First-principles data

Within DFT-HSE06, a V$_\text{I}^{×}$ center (site 1 of 2) in a sheet of I2 Zr1 (36-atom simulation cell) is found to have an ionization potential (IP) of 4.17 eV.
Within DFT-HSE06, a neutral Cu-on-Pt antisite (11-fold site) in Pt5CuP in P4/mmm (28-atom cell) is found to have a mean density of states in a window of roughly ±0.4 eV centred on E$_{F}$ of 0.509 states/eV per atom.
A Ca$_\text{Ba}$ center in Ag3 Al4 Ba2 Ga1 in C222 (1 in every 6 substituted) was studied in DFT-r2SCAN, where its mean density of states in a window of roughly ±0.4 eV centred on E$_{F}$ equals 0.494 states/eV per atom.
The (010) surface of O4 Sc1 V1 in P2/c (film thickness 10.4 Å) was studied in HISS, where its ionization potential (IP) equals 9.41 eV.